Calculated properties

InAl$_2$N$_3$ in Cmc2$_1$, element: N | r2SCAN, with a core hole | mean N 1s binding energy with a core hole 394.73 eV | range of the N 1s binding energies over the sites 0.02 eV